GaBN<sub>2</sub> (space group P3m1, no. 156) was studied in DFT (LDA), where its computed bandgap equals 3.39 eV.